Relaxed structures from a DFT study of these cases:
- an O vacancy with 2 N in place of 2 O beside it near the interface of orthorhombic HfO2(100) on amorphous SiO2
- an O vacancy near the interface of orthorhombic HfO2(100) on amorphous SiO2

They can include metastable forms and reference structures, such as a clean host or a free molecule. Learned potentials proposed many of the starting structures, and made any amorphous part.

A periodic cell (Hf50N2O171Si37, charge +3, net moment 1 μB), relaxed in r2SCAN:
260
Lattice="11.2608 0 0 0.0512 11.2991 0 0 0 25.829" pbc="T T T"
O 9.609 7.99 0.01
O 11.144 10.242 0.012
O 6.676 1.09 0.144
O 2.835 6.022 0.188
O 4.898 7.66 0.23
O 9.239 1.91 0.319
O 0.288 6.753 0.349
O 7.202 8.843 0.299
O 2.42 10.921 0.386
O 4.813 4.131 0.461
Hf 2.399 1.838 0.92
Hf 9.049 4.115 0.935
Hf 1.051 4.933 0.885
Hf 3.513 9.291 1.064
Hf 11.23 8.591 1.16
Hf 6.781 10.7 1.243
Hf 4.592 5.886 1.273
Hf 10.417 0.611 1.412
Hf 5.866 2.785 1.357
Hf 8.179 7.385 1.408
O 4.208 1.582 1.799
O 10.845 3.695 1.84
O 8.737 10.69 1.762
O 6.524 6.18 1.893
O 1.821 8.425 1.916
O 7.662 3.328 2.429
O 2.013 3.407 2.433
O 5.327 10.066 2.434
O 0.932 1.097 2.452
O 8.844 5.591 2.588
O 9.887 7.907 2.554
O 6.465 1.022 2.727
O 3.26 5.584 2.71
O 4.135 7.906 2.667
O 10.991 10.191 2.674
O 0.725 6.102 2.986
O 7.471 8.593 3.049
O 9.758 1.611 3.126
O 5.289 3.939 3.091
O 3.007 10.676 3.054
Hf 4.589 0.515 3.592
Hf 0.256 2.842 3.582
Hf 7.009 5.092 3.63
Hf 2.392 7.297 3.596
Hf 9.22 9.662 3.687
Hf 7.914 1.814 3.995
Hf 3.406 4.05 4.006
Hf 10.257 6.278 3.993
Hf 5.611 8.56 3.966
Hf 1.248 10.838 3.967
O 3.457 1.944 4.491
O 10.281 4.212 4.527
O 5.778 6.49 4.519
O 1.245 8.743 4.545
O 8.041 11.049 4.545
O 0.498 1.286 5.034
O 7.262 3.555 5.071
O 9.517 8.074 5.055
O 5.02 10.322 5.061
O 1.648 3.541 5.228
O 2.719 5.809 5.153
O 8.406 5.808 5.212
O 6.119 1.304 5.306
O 3.906 8.055 5.293
O 10.648 10.336 5.258
O 6.886 8.79 5.74
O 9.106 2.012 5.777
O 4.62 4.241 5.767
O 0.136 6.498 5.772
O 2.417 11.025 5.768
Hf 2.28 1.79 6.249
Hf 0.051 8.593 6.237
Hf 6.804 10.859 6.249
Hf 9.063 4.071 6.25
Hf 4.536 6.313 6.258
Hf 10.309 0.622 6.574
Hf 5.831 2.869 6.63
Hf 1.349 5.109 6.64
Hf 8.069 7.388 6.554
Hf 3.621 9.638 6.619
O 4.092 1.724 7.225
O 10.884 3.947 7.181
O 6.368 6.205 7.155
O 1.871 8.528 7.22
O 8.616 10.779 7.171
O 0.813 1.124 7.613
O 9.826 7.932 7.639
O 7.594 3.429 7.716
O 3.132 5.635 7.747
O 5.39 10.204 7.724
O 8.748 5.651 7.822
O 10.976 10.147 7.83
O 6.485 1.152 7.924
O 1.991 3.365 7.923
O 4.238 7.945 7.908
O 9.728 1.716 8.436
O 0.759 6.238 8.406
O 7.475 8.485 8.396
O 3.053 10.777 8.42
O 5.234 3.926 8.482
Hf 9.148 9.697 8.839
Hf 4.71 0.656 8.912
Hf 0.172 2.878 8.897
Hf 6.921 5.191 8.871
Hf 2.462 7.385 8.869
Hf 10.133 6.428 9.147
Hf 1.181 10.81 9.1
Hf 7.888 1.892 9.277
Hf 3.406 4.03 9.328
Hf 5.666 8.667 9.277
O 5.656 6.585 9.753
O 1.264 8.725 9.83
O 10.363 4.384 9.862
O 8.098 11.138 9.912
O 3.523 1.947 10.017
O 0.578 1.234 10.141
O 9.564 8.162 10.24
O 7.273 3.679 10.373
O 2.722 5.797 10.358
O 8.378 5.934 10.354
O 4.983 10.441 10.388
O 10.622 10.361 10.372
O 6.157 1.428 10.569
O 1.584 3.519 10.55
O 3.854 8.183 10.616
O 6.869 8.88 11.033
O 9.093 2.146 11.102
O 11.24 6.637 11.079
O 2.138 10.843 11.056
O 4.577 4.292 11.177
Hf 9.007 4.224 11.448
Hf 11.292 8.72 11.435
Hf 2.138 1.588 11.467
Hf 4.503 6.367 11.455
Hf 6.806 10.906 11.634
Hf 10.033 0.469 11.712
Hf 1.103 5.22 11.692
Hf 8.112 7.455 11.825
Hf 3.595 9.787 11.913
Hf 5.987 2.973 12.02
O 6.419 6.123 12.165
O 10.834 3.891 12.406
O 8.519 10.994 12.567
O 0.306 1.457 12.7
N 2.335 7.168 12.839
O 9.719 8.223 12.784
O 3.403 0.603 12.871
O 8.843 5.694 12.949
O 6.112 1.121 13.03
O 11 10.238 12.98
O 1.994 3.162 13.119
N 2.108 8.523 13.085
O 7.612 3.62 13.178
O 5.161 10.219 13.184
Si 0.342 2.905 13.423
O 4.633 7.242 13.372
O 4.574 2.988 13.461
O 7.252 8.002 13.607
O 0.952 5.392 13.739
Si 6.158 6.857 13.675
Si 4.799 0.469 13.761
Si 10.122 9.254 13.979
Si 3.259 3.449 14.204
Si 7.999 4.938 14.154
Si 2.251 6.154 14.293
O 3.381 5.029 14.484
O 6.609 5.649 14.664
O 11.282 8.422 14.754
O 11.076 2.852 14.89
Si 1.596 8.612 14.932
O 9.06 9.637 15.111
O 4.653 0.76 15.351
O 8.939 4.88 15.45
O 2.819 2.555 15.463
O 2.217 7.218 15.483
O 0.329 0.435 15.876
O 1.834 9.722 16.072
Si 10.997 1.889 16.197
Si 4.053 1.945 16.349
O 9.445 7.348 16.405
O 5.016 3.253 16.488
O 9.439 1.702 16.551
Si 9.204 8.945 16.608
Si 9.446 5.767 16.739
Si 0.653 10.516 16.921
O 10.861 5.099 17.169
O 10.568 9.632 17.204
O 7.439 3.174 17.264
O 0.544 2.655 17.357
O 7.844 9.207 17.464
Si 5.986 3.673 17.731
O 3.606 1.482 17.826
Si 8.624 2.264 17.836
O 8.562 5.563 18.046
Si 11.064 3.838 18.193
O 6.035 5.239 18.168
O 1.137 11.123 18.337
O 7.982 1.042 18.659
O 9.67 3.16 18.701
Si 7.128 8.955 18.934
O 5.513 2.788 18.991
Si 7.319 5.853 19.005
O 5.507 9.061 19.178
Si 4.212 1.885 19.307
O 7.391 7.42 19.319
O 0.722 4.257 19.416
O 10.113 0.043 19.706
O 1.279 6.864 19.676
Si 0.434 10.898 19.804
Si 8.529 0.158 19.901
O 7.853 10.014 19.923
O 4.663 0.539 20.048
O 0.516 9.32 20.031
O 3.273 2.686 20.372
O 7.472 5.087 20.408
Si 1.194 5.418 20.404
O 3.077 8.724 20.354
Si 1.546 8.211 20.543
Si 4.686 8.776 20.575
O 1.072 0.407 21.018
O 2.672 5.135 20.96
O 5.117 4.314 21.198
O 8.239 0.955 21.259
O 5.169 7.42 21.328
Si 3.594 3.913 21.423
Si 4.718 0.191 21.636
Si 6.61 4.619 21.69
O 0.187 5.508 21.673
O 5.066 9.916 21.664
O 1.092 7.928 22.082
O 7.305 3.282 22.25
O 3.318 0.482 22.345
O 5.852 1.067 22.377
Si 7.344 1.681 22.36
Si 1.728 0.656 22.469
O 6.481 5.765 22.836
Si 0.437 6.626 22.817
Si 5.443 7.011 22.874
O 3.403 3.672 23.023
O 1.407 2.128 23.079
O 4.06 6.692 23.65
O 1.259 10.898 23.61
O 10.332 6.788 23.663
O 6.147 8.216 23.734
O 8.094 1.392 23.775
O 1.572 6.203 23.879
Si 2.511 2.833 24.076
Si 2.791 6.95 24.648
O 3.303 1.731 24.943
Si 7.88 1.925 25.249
Si 10.105 6.44 25.239
O 2.601 8.476 25.169
Si 5.843 8.683 25.227
Si 1.135 11.079 25.194
O 1.854 3.567 25.44
O 10.596 4.774 25.475
O 7.384 3.425 25.621
O 5.17 10.108 25.628
O 0.573 1.242 25.744
O 8.567 5.894 25.813

A periodic cell (Hf50N2O171Si37, charge +1, net moment 1 μB), relaxed in r2SCAN:
260
Lattice="11.2608 0 0 0.0512 11.2991 0 0 0 25.829" pbc="T T T"
O 9.627 7.986 0.002
O 11.156 10.232 0.015
O 6.697 1.085 0.14
O 2.854 6.013 0.177
O 4.916 7.65 0.229
O 9.26 1.922 0.334
O 0.316 6.764 0.333
O 7.221 8.848 0.282
O 4.835 4.133 0.43
O 2.433 10.915 0.381
Hf 2.398 1.839 0.933
Hf 1.072 4.949 0.925
Hf 9.062 4.124 0.956
Hf 3.53 9.29 1.071
Hf 11.238 8.588 1.174
Hf 4.609 5.872 1.282
Hf 6.794 10.697 1.251
Hf 10.427 0.613 1.429
Hf 5.873 2.792 1.357
Hf 8.187 7.389 1.405
O 4.215 1.593 1.787
O 10.856 3.699 1.849
O 8.749 10.703 1.752
O 6.546 6.181 1.872
O 1.837 8.428 1.892
O 7.668 3.327 2.427
O 2.015 3.401 2.427
O 5.316 10.066 2.413
O 0.943 1.097 2.453
O 8.852 5.596 2.582
O 9.885 7.912 2.55
O 6.466 1.024 2.723
O 3.229 5.578 2.671
O 4.141 7.901 2.657
O 10.995 10.196 2.679
O 5.289 3.982 3.047
O 0.719 6.114 2.955
O 7.472 8.624 3.017
O 3.011 10.683 3.047
O 9.768 1.615 3.128
Hf 4.594 0.52 3.602
Hf 0.26 2.845 3.604
Hf 7.023 5.103 3.638
Hf 2.402 7.305 3.601
Hf 9.228 9.67 3.703
Hf 7.921 1.816 4.011
Hf 3.412 4.062 4.005
Hf 10.263 6.289 4.003
Hf 5.619 8.57 3.967
Hf 1.257 10.842 3.985
O 3.473 1.958 4.481
O 10.296 4.225 4.524
O 5.787 6.505 4.476
O 1.241 8.753 4.518
O 8.049 11.056 4.535
O 0.503 1.294 5.041
O 9.519 8.086 5.043
O 5.028 10.331 5.048
O 7.269 3.563 5.056
O 2.723 5.811 5.101
O 1.66 3.545 5.214
O 8.423 5.816 5.203
O 6.133 1.304 5.301
O 3.909 8.064 5.27
O 10.664 10.348 5.273
O 4.639 4.249 5.727
O 0.154 6.521 5.739
O 6.895 8.801 5.713
O 9.118 2.02 5.774
O 2.433 11.045 5.756
Hf 2.288 1.803 6.27
Hf 9.068 4.085 6.274
Hf 4.541 6.325 6.254
Hf 0.057 8.61 6.257
Hf 6.816 10.867 6.274
Hf 10.319 0.636 6.613
Hf 5.837 2.876 6.64
Hf 1.349 5.121 6.63
Hf 8.079 7.407 6.57
Hf 3.629 9.651 6.625
O 6.386 6.211 7.1
O 4.092 1.743 7.233
O 10.891 3.951 7.174
O 1.88 8.548 7.172
O 8.636 10.783 7.158
O 0.834 1.139 7.636
O 3.123 5.657 7.645
O 9.843 7.951 7.623
O 7.61 3.436 7.695
O 5.394 10.209 7.708
O 8.755 5.683 7.824
O 6.481 1.166 7.918
O 1.984 3.383 7.902
O 4.238 7.958 7.874
O 10.985 10.18 7.871
O 9.744 1.732 8.439
O 5.249 3.95 8.423
O 0.749 6.27 8.354
O 7.483 8.505 8.361
O 3.053 10.771 8.416
Hf 2.468 7.401 8.848
Hf 0.19 2.887 8.926
Hf 6.907 5.232 8.881
Hf 9.166 9.714 8.883
Hf 4.715 0.638 8.955
Hf 10.16 6.45 9.168
Hf 1.204 10.816 9.169
Hf 7.893 1.916 9.282
Hf 3.433 3.985 9.31
Hf 5.674 8.65 9.284
O 5.656 6.605 9.678
O 10.347 4.407 9.824
O 1.242 8.749 9.78
O 8.083 11.165 9.851
O 3.512 1.914 10.03
O 2.733 5.773 10.147
O 0.571 1.234 10.195
O 9.584 8.163 10.211
O 7.274 3.707 10.348
O 8.379 5.956 10.36
O 4.994 10.425 10.39
O 6.156 1.446 10.55
O 1.622 3.493 10.538
O 10.632 10.386 10.458
O 3.789 8.171 10.593
O 6.93 8.94 10.96
O 9.074 2.178 11.107
O 4.608 4.264 11.08
O 0.087 6.712 11.109
O 2.171 10.802 11.131
Hf 9.005 4.26 11.46
Hf 4.331 6.343 11.503
Hf 0.158 8.771 11.51
Hf 2.136 1.562 11.58
Hf 6.851 10.954 11.611
Hf 1.189 5.192 11.66
Hf 10.147 0.581 11.785
Hf 8.141 7.52 11.772
Hf 5.954 3.023 12.005
O 6.298 6.313 12.141
Hf 3.675 9.663 12.055
O 10.808 3.943 12.329
O 8.557 11.086 12.539
O 0.344 1.67 12.73
N 2.683 6.046 12.705
O 9.716 8.376 12.707
O 3.493 0.615 12.935
O 8.783 5.811 12.945
O 6.155 1.208 13.024
N 1.928 8.906 13.135
O 11 10.371 13.098
O 2.102 3.131 13.183
O 7.501 3.789 13.155
O 4.601 7.751 13.19
O 5.323 10.265 13.158
Si 0.402 3.238 13.544
O 4.652 3.168 13.542
O 7.287 8.191 13.525
Si 6.072 7.178 13.565
Si 4.911 0.464 13.767
O 0.774 4.988 13.971
Si 10.055 9.348 13.976
Si 7.827 5.133 14.107
Si 3.302 3.36 14.343
Si 2.177 5.812 14.29
O 6.47 5.944 14.591
O 11.133 8.424 14.77
Si 1.471 8.567 14.826
O 10.935 2.778 14.877
O 3.156 4.785 15.065
O 8.982 9.689 15.124
O 2.079 7.128 15.205
O 4.862 0.651 15.386
O 2.899 2.235 15.441
O 8.715 4.966 15.439
O 0.338 0.373 15.881
O 1.745 9.558 16.096
Si 10.973 1.822 16.164
Si 4.145 1.773 16.368
O 9.347 7.362 16.433
O 5.023 3.144 16.518
O 9.436 1.579 16.602
Si 9.14 8.966 16.598
Si 9.352 5.773 16.71
Si 0.623 10.438 16.913
O 10.768 5.055 17.064
O 10.491 9.633 17.237
O 0.525 2.633 17.308
O 7.452 3.126 17.273
O 7.776 9.23 17.464
Si 5.995 3.618 17.729
Si 8.627 2.205 17.849
O 3.719 1.325 17.865
Si 11.031 3.826 18.112
O 6.028 5.191 18.144
O 8.563 5.544 18.08
O 1.118 11.061 18.332
O 7.959 1.016 18.707
O 9.672 3.126 18.688
Si 7.098 8.947 18.935
O 5.542 2.768 19.023
Si 7.29 5.827 18.994
O 5.485 9.088 19.219
Si 4.271 1.825 19.332
O 0.681 4.3 19.329
O 7.323 7.399 19.289
O 10.107 0.038 19.745
O 1.286 6.871 19.672
Si 0.427 10.881 19.803
Si 8.519 0.119 19.928
O 7.866 9.963 19.941
O 4.766 0.529 20.132
O 0.492 9.307 20.067
O 3.286 2.629 20.359
O 7.442 5.075 20.407
Si 1.176 5.408 20.359
O 3.068 8.727 20.385
Si 1.538 8.206 20.558
Si 4.676 8.774 20.612
O 2.65 5.079 20.899
O 1.084 0.392 21.012
O 5.091 4.298 21.201
O 8.207 0.889 21.297
O 5.17 7.405 21.334
Si 3.57 3.873 21.403
O 0.192 5.49 21.649
Si 4.735 0.17 21.714
Si 6.587 4.591 21.684
O 5.043 9.887 21.733
O 1.09 7.906 22.091
O 7.278 3.244 22.225
O 3.312 0.489 22.357
Si 7.345 1.649 22.399
Si 1.719 0.649 22.473
O 5.863 1.015 22.5
O 6.478 5.735 22.833
Si 0.447 6.593 22.813
Si 5.45 6.989 22.88
O 3.366 3.657 23.003
O 1.384 2.119 23.08
O 4.067 6.669 23.643
O 1.255 10.889 23.611
O 10.342 6.756 23.658
O 6.164 8.188 23.736
O 8.146 1.413 23.791
O 1.591 6.176 23.863
Si 2.487 2.829 24.084
Si 2.8 6.938 24.645
O 3.289 1.725 24.934
O 2.626 8.469 25.145
Si 10.126 6.435 25.245
Si 5.855 8.674 25.226
Si 1.143 11.072 25.201
Si 7.905 1.931 25.269
O 1.852 3.568 25.45
O 10.616 4.779 25.496
O 7.401 3.429 25.622
O 5.183 10.102 25.61
O 0.578 1.235 25.743
O 8.582 5.894 25.806

A periodic cell (Hf50N2O171Si37, charge +2, net moment 2 μB), relaxed in r2SCAN:
260
Lattice="11.2608 0 0 0.0512 11.2991 0 0 0 25.829" pbc="T T T"
O 9.621 7.987 -0.001
O 11.148 10.238 0.013
O 6.692 1.089 0.142
O 2.843 6.016 0.169
O 4.907 7.657 0.213
O 9.253 1.922 0.329
O 0.307 6.761 0.328
O 7.214 8.844 0.277
O 4.824 4.129 0.441
O 2.429 10.918 0.37
Hf 2.401 1.839 0.918
Hf 9.06 4.122 0.947
Hf 1.064 4.947 0.909
Hf 3.524 9.288 1.051
Hf 11.239 8.588 1.161
Hf 6.793 10.695 1.238
Hf 4.604 5.882 1.262
Hf 10.425 0.614 1.417
Hf 5.873 2.791 1.357
Hf 8.186 7.387 1.398
O 4.217 1.586 1.781
O 10.854 3.699 1.845
O 8.746 10.698 1.753
O 6.539 6.18 1.873
O 1.835 8.427 1.894
O 0.943 1.097 2.443
O 7.673 3.326 2.429
O 2.02 3.402 2.428
O 5.324 10.065 2.408
O 9.891 7.909 2.546
O 8.852 5.594 2.581
O 4.146 7.902 2.645
O 6.471 1.02 2.729
O 3.251 5.58 2.675
O 10.997 10.194 2.671
O 0.729 6.108 2.955
O 7.479 8.616 3.02
O 3.015 10.68 3.036
O 9.769 1.614 3.126
O 5.299 3.96 3.064
Hf 4.593 0.515 3.586
Hf 0.266 2.842 3.589
Hf 7.024 5.098 3.63
Hf 2.409 7.302 3.589
Hf 9.232 9.667 3.688
Hf 7.924 1.817 4.004
Hf 3.42 4.057 3.997
Hf 10.27 6.285 3.991
Hf 5.623 8.566 3.952
Hf 1.26 10.841 3.965
O 3.482 1.954 4.478
O 10.307 4.223 4.527
O 5.793 6.502 4.482
O 1.25 8.751 4.518
O 8.066 11.056 4.545
O 0.511 1.289 5.023
O 9.53 8.083 5.045
O 5.043 10.328 5.039
O 7.278 3.564 5.062
O 2.733 5.808 5.11
O 1.667 3.538 5.22
O 8.432 5.814 5.204
O 6.149 1.304 5.319
O 3.914 8.061 5.258
O 10.663 10.346 5.263
O 4.649 4.248 5.731
O 0.161 6.515 5.737
O 6.909 8.797 5.715
O 2.445 11.042 5.739
O 9.126 2.025 5.775
Hf 4.556 6.322 6.243
Hf 0.065 8.604 6.238
Hf 2.295 1.793 6.253
Hf 9.081 4.083 6.262
Hf 6.833 10.861 6.258
Hf 10.325 0.635 6.59
Hf 5.846 2.882 6.635
Hf 1.355 5.114 6.621
Hf 8.097 7.4 6.558
Hf 3.643 9.65 6.599
O 6.405 6.208 7.101
O 4.107 1.75 7.227
O 10.895 3.958 7.187
O 1.887 8.566 7.178
O 8.635 10.801 7.195
O 0.828 1.134 7.595
O 9.857 7.945 7.641
O 7.617 3.44 7.708
O 3.137 5.643 7.666
O 5.409 10.215 7.697
O 8.775 5.674 7.831
O 10.991 10.168 7.838
O 1.986 3.374 7.923
O 4.255 7.954 7.854
O 6.506 1.162 7.957
O 0.76 6.263 8.339
O 5.25 3.957 8.424
O 7.508 8.526 8.359
O 3.082 10.792 8.383
O 9.747 1.75 8.452
Hf 2.472 7.399 8.83
Hf 4.722 0.66 8.929
Hf 0.186 2.884 8.925
Hf 6.937 5.215 8.862
Hf 9.197 9.702 8.859
Hf 1.228 10.794 9.117
Hf 10.187 6.428 9.177
Hf 5.693 8.683 9.239
Hf 7.903 1.939 9.307
Hf 3.422 4.027 9.296
O 5.695 6.623 9.648
O 1.269 8.737 9.788
O 10.36 4.394 9.893
O 3.554 1.946 10.044
O 8.254 11.218 9.993
O 0.636 1.22 10.107
O 2.722 5.804 10.195
O 9.61 8.151 10.245
O 7.274 3.713 10.378
O 8.388 5.961 10.369
O 10.679 10.337 10.397
O 5.022 10.442 10.365
O 3.801 8.187 10.532
O 6.18 1.447 10.581
O 1.618 3.485 10.601
O 6.947 8.967 10.939
O 4.644 4.314 11.026
O 2.239 10.82 11.046
O 0.154 6.672 11.061
O 9.096 2.209 11.154
Hf 4.454 6.382 11.374
Hf 2.151 1.542 11.495
Hf 8.987 4.274 11.489
Hf 0.131 8.719 11.485
Hf 6.789 10.966 11.64
Hf 9.939 0.435 11.674
Hf 1.197 5.173 11.774
Hf 8.155 7.534 11.781
Hf 5.88 3.048 12.036
Hf 3.681 9.676 11.999
O 6.338 6.347 12.125
O 10.793 3.961 12.502
O 0.251 1.441 12.615
O 8.459 11.061 12.641
N 3.021 5.736 12.8
O 9.77 8.219 12.787
O 3.423 0.654 12.947
O 8.73 5.796 12.959
O 10.944 10.277 13.011
O 6.058 1.266 13.062
O 4.587 7.806 13.051
N 1.982 8.991 13.132
O 7.395 3.808 13.185
O 5.279 10.306 13.152
O 1.848 3.178 13.254
Si 0.218 2.831 13.416
O 4.419 3.27 13.493
Si 6.044 7.232 13.531
O 7.254 8.247 13.505
O 0.77 5.876 13.695
Si 4.829 0.488 13.787
Si 10.127 9.246 14.009
Si 7.747 5.154 14.12
Si 2.243 5.987 14.327
Si 3.099 3.374 14.383
O 6.392 6.001 14.571
O 11.276 8.453 14.833
Si 1.604 8.687 14.846
O 10.883 2.723 14.856
O 2.475 7.354 15.144
O 9.041 9.63 15.126
O 2.793 4.741 15.189
O 4.792 0.661 15.4
O 2.806 2.197 15.447
O 8.62 4.974 15.453
O 0.266 0.352 15.877
O 1.819 9.659 16.135
Si 10.9 1.791 16.186
Si 4.072 1.785 16.378
O 9.368 7.346 16.42
O 4.934 3.172 16.501
O 9.36 1.571 16.598
Si 9.163 8.945 16.62
Si 9.314 5.763 16.707
Si 0.622 10.453 16.939
O 10.722 5.019 17.023
O 0.461 2.618 17.3
O 7.378 3.115 17.251
O 10.52 9.601 17.261
O 7.794 9.215 17.471
Si 5.93 3.634 17.711
Si 8.552 2.205 17.848
O 3.66 1.337 17.872
Si 10.973 3.817 18.106
O 5.996 5.207 18.118
O 8.537 5.548 18.082
O 1.092 11.109 18.345
O 7.898 1.018 18.714
O 9.607 3.126 18.674
Si 7.083 8.944 18.935
O 5.479 2.793 19.007
Si 7.255 5.826 18.989
O 5.467 9.09 19.2
Si 4.225 1.836 19.337
O 0.625 4.307 19.313
O 7.298 7.395 19.292
O 10.068 0.047 19.723
O 1.237 6.878 19.652
Si 0.391 10.9 19.809
Si 8.482 0.122 19.929
O 7.839 9.962 19.945
O 4.747 0.545 20.127
O 0.473 9.325 20.058
Si 1.133 5.415 20.341
O 3.239 2.631 20.366
O 7.402 5.058 20.391
O 3.044 8.717 20.352
Si 1.511 8.21 20.539
Si 4.649 8.772 20.59
O 2.611 5.086 20.871
O 1.035 0.412 21.02
O 5.051 4.307 21.192
O 8.185 0.894 21.298
O 5.148 7.408 21.318
Si 3.53 3.886 21.393
O 0.163 5.494 21.641
Si 4.709 0.17 21.707
Si 6.55 4.588 21.676
O 5.006 9.886 21.714
O 1.073 7.908 22.075
O 7.233 3.24 22.224
O 3.284 0.494 22.344
Si 7.315 1.647 22.399
Si 1.693 0.656 22.471
O 5.84 0.998 22.505
O 6.453 5.737 22.82
Si 0.428 6.598 22.801
Si 5.432 6.997 22.863
O 3.33 3.681 22.996
O 1.361 2.123 23.086
O 4.05 6.684 23.634
O 1.24 10.887 23.607
O 10.327 6.761 23.652
O 6.155 8.193 23.72
O 8.128 1.419 23.786
O 1.572 6.182 23.855
Si 2.471 2.835 24.075
Si 2.783 6.941 24.633
O 3.284 1.735 24.922
O 2.605 8.47 25.146
Si 10.116 6.436 25.236
Si 5.852 8.678 25.21
Si 1.136 11.074 25.193
Si 7.897 1.934 25.263
O 1.843 3.568 25.448
O 10.608 4.778 25.488
O 7.393 3.431 25.626
O 5.181 10.105 25.602
O 0.575 1.238 25.739
O 8.576 5.894 25.804
